According to r2SCAN + T-matrix, magnesium incorporated on the silicon sublattice (Mg_Si) in 4H-SiC (polytype 4H, cubic (k) Si lattice site, charge state q = -2) (remark: not checked against measurements; the defect's scattering is probably a little low; a charged defect's resonance can depend on the cell's size) has a frequency of the lowest phonon-scattering resonance, sharp or broad, determined from scattering phase shifts of 8.0 THz.